Calculated properties

Ni2Sc2N3Br3 [P-6m2] | PBE | enthalpy of formation -0.32 eV atom⁻¹
Ag2MgSiS4 [I-4] | LDA (remark: doubtful: it includes the strain energy of another functional's geometry) | enthalpy of formation -0.73 eV atom⁻¹
LaAlO3 (lanthanum aluminium oxide) [I4/mcm] | SevenNet-0 (machine-learned potential) | enthalpy of formation -3.34 eV atom⁻¹ [experimental value: La2Al2O6 (R-3c): formation enthalpy -3588 kJ/mol (298 K)]
Y2ZrSiO7 [Cm] | r2SCAN | enthalpy of formation -3.59 eV atom⁻¹